At the one-shot HSE06 on r2SCAN+rVV10 orbitals and geometries level, a free-standing (101) slab of polar orthorhombic (Pca21) Hf0.5Zr0.5O2 with 8 cation layers (polarization along c, alternating Hf and Zr planes, 1 F⁻ adsorbed on the positive surface and as many O replaced by F on the negative surface per 37 Å² cell) (remark: not checked against measurements) shows a surface formation energy (mean of both faces, relative to the crystal and free HF and H2O at 0 K) of 0.97 J/m², an E − E_ref (ref.: bulk monoclinic P21/c with isolated HF and H2O at 0 K) of 343.8 meV per cation, an E_rel of the parent crystal (reference: bulk monoclinic P21/c) of 66.1 meV per cation, an energy change relative to the clean slab per surface charge pair added, with HF uptake and H2O release (negative if favourable) of -3.841 eV and an IE shift vs. bare film (from bulk E_v, avg. of both faces) of 0.62 eV.

According to one-shot HSE06 on r2SCAN+rVV10 orbitals and geometries, a slab model of the orthorhombic Pbcn HfO2 (110) surface (free-standing, 4 cation layers) (Miller indices referred to a 4.9 × 5.7 × 5.2 Å cell, 2 H2O adsorbed per 39 Å² surface cell on each side) (remark: the same calculation in r2SCAN+rVV10 missed its lab check) has a surface formation energy (mean of both faces, relative to the crystal and free H2O at 0 K) of -0.01 J/m² and a ΔE_ads per H2O vs. the bare slab (exothermic if negative) of -1.814 eV.

At the one-shot HSE06 on r2SCAN+rVV10 orbitals and geometries level, a free-standing (112) film of 8 cation layers cut from tetragonal (P42/nmc) ZrO2 (indexed on a 3.6 × 3.6 × 5.2 Å cell, with 1 HCl taken up on each face per 37 Å² cell) (remark: not checked against measurements; it may have no barrier to the lower form; only metastable) shows a surface formation energy (mean of both faces, relative to the crystal and free HCl at 0 K) of 0.48 J/m², a relative energy (references: bulk monoclinic P21/c and free HCl, 0 K) of 235.5 meV per cation and a ΔE_ads per HCl vs. the bare slab (exothermic if negative) of -2.595 eV.

At the RPBE//rev-vdW-DF2 level, the (10-11) surface of Ti5Si3 (space group P63/mcm) (outer planes as cut: Si/Ti/TiSi/Ti at depths of 0.0/0.1/0.4/0.8 Å) (remark: not checked against measurements) shows a surface formation energy (at mid-range chemical potentials) of 2.10 J/m².

At the r2SCAN+rVV10 level, a free-standing (010) film of 10 cation layers cut from β (C2/m) Ga2O3 (indexed on a 12.2 × 3.0 × 5.8 Å cell, with 7 H2O taken up on each face per 69 Å² cell) (remark: this method missed its lab check) shows a surface formation energy (mean of both faces, relative to the crystal and free H2O at 0 K) of -0.51 J/m² and a ΔE_ads per H2O vs. the bare slab (exothermic if negative) of -1.411 eV.

At the one-shot HSE06 on r2SCAN+rVV10 orbitals and geometries level, a freestanding corundum-type Al2O3 (α phase, R-3c) nanosheet with (01-12) faces and a thickness of 10 cation layers (indices based on a 4.8 × 4.8 × 13.0 Å unit cell, bare surfaces) (remark: not checked against measurements) shows a surface formation energy (mean of both faces) of 1.80 J/m² and an energy relative to the bulk α (corundum, R-3c) phase of 273.2 meV per cation.

According to PBEsol on r2SCAN+rVV10 geometries, free-standing wz-ZnO(11-20) (bulk space group P6_3mc, thickness of 10 cation layers) (adsorbate-free) (remark: not checked against measurements) has a surface formation energy (mean of both faces) of 1.05 J/m², a total energy minus that of bulk wurtzite (B4, P63mc) of 190.1 meV per cation and an abs. face-to-face vacuum-level offset of 0.00 eV.

At the one-shot HSE06 on r2SCAN+rVV10 orbitals and geometries level, a substrate-free ultrathin film of anatase-type TiO2 (parent space group I41/amd, (112) orientation, 4 cation layers) (adsorbate-free) (remark: not checked against measurements) shows a surface formation energy (mean of both faces) of 0.85 J/m².